DFT results

compound & space group & case & method & remark & result \\
\hline
beta-Si$_3$N$_4$ & - & Ti$_{\mathrm{Si}}$–Va$_{\mathrm{N}}$ complex, 3-fold Si-coordinated N site, mean distance 1.73 Å, total magnetic moment 1 μB for q = 0 and 0 μB for q = -1 & HSE06 hybrid DFT & such values missed their lab check & relaxation energy (charge 0, from the geometry of charge -1) 0.84 eV; Huang Rhys factor (charge 0, from the geometry of charge -1) 17; effective phonon energy (charge 0, along the 0/-1 configuration coordinate) 42 meV; relaxation energy (charge -1, from the geometry of charge 0) 0.90 eV; Huang Rhys factor (charge -1, from the geometry of charge 0) 16; effective phonon energy (charge -1, along the 0/-1 configuration coordinate) 47 meV \\
AlOs & Pm-3m & free-standing 0.45 nm thick (100) film, 3 atomic layers, Al-terminated on both sides, T = 300 K, transport along [010] & PBEsol on rescaled r2SCAN geometries & not checked against measurements; the relaxation wasn't fully converged & ballistic conductance per width (Fermi level shifted by -0.2 eV) 3.90 G₀/nm; ballistic conductance per width (Fermi level shifted by -0.1 eV) 4.00 G₀/nm; ballistic conductance per width (Fermi level shifted by +0.1 eV) 3.66 G₀/nm; ballistic conductance per width (Fermi level shifted by +0.2 eV) 4.43 G₀/nm \\
NiSi & Pnma & osmium diffusion by exchange with a vacancy, substitutional on the Ni site, paired with a Ni vacancy, b < a < c setting & PBEsol on r2SCAN geometries & the same calculation in r2SCAN missed its lab check & activation energy of diffusion at a fixed vacancy concentration 2.96 eV \\
HCOOH on Ru(10-15) with 2.4 Me-amd nm⁻² preadsorbed & - & 1.69 nm² cell, Me-amd: N,N'-dimethylacetamidinate & r2SCAN+rVV10//rev-vdW-DF2 & the same calculation in rev-vdW-DF2 missed its lab check on clean surfaces & adsorption energy (negative if bound) -0.92 eV \\
amorphous multicomponent oxide with In, Ga and Zn cations in a mole ratio of 1:1:2 & - & Zn atom (bonded to 4 O; 3.02 Å from the defect) at interstitial H (charge -1; as a hydroxyl; nearest metals Ga at 2.3 Å, Zn at 2.5 Å, Ga at 2.5 Å, Ga at 2.8 Å and Zn at 3.0 Å) & HSE06 on r2SCAN geometries & such values missed their lab check; a learned potential made the glass; metals trap two of the electrons, and in HSE06 such forms are almost never as stable as charge +1; includes a lasting rearrangement of the glass; the sign means little, as η is near 1 & quadrupole coupling C_Q of ⁶⁷Zn -24.1 MHz \\
quartz (SiO$_2$) & P3$_2$21 & C$_{\mathrm{O}}$–C$_{\mathrm{O}}$ complex, ground-state structure at each charge state q & DD-r2SCAN & depends on the cell's size; not checked against measurements & relaxation volume (charge 0) -13.5 Å³; slope of the formation energy with tensile biaxial strain in the (001) plane (charge 0) 79 meV/%; slope of the formation energy with tensile strain under uniaxial stress along [100] (charge 0, minimum over orientations) -35 meV/%; slope of the formation energy with tensile strain under uniaxial stress along [100] (charge 0, maximum over orientations) 92 meV/% \\
hydroxylated monoclinic HfO2(-111), with 2.3 terminal OH, 2.3 bridging OH and 2.3 H2O per nm² & - & reaction O-H* + Hf(NEtMe)4 → O-Hf(NEtMe)3* + HNEtMe (first ligand exchange), 1.31 nm² cell & HSE06-D3(BJ)//r2SCAN+rVV10 & not checked against measurements & reaction energy (from the separated reactants to the separated products, at the best site found) -2.53 eV; reaction energy (from the separated reactants to the adsorbed products, before desorption) -1.79 eV \\
the gas-phase protolysis Ti(CH3)Cl3 + HCOOH → Ti(HCOO)(CH3)Cl2 + HCl & - & - & r2SCAN-D4//ωB97X-D3(BJ) & the same calculation in ωB97M-V missed its lab check on transition metals' reaction enthalpies & reaction enthalpy at 298 K 16.3 kJ/mol \\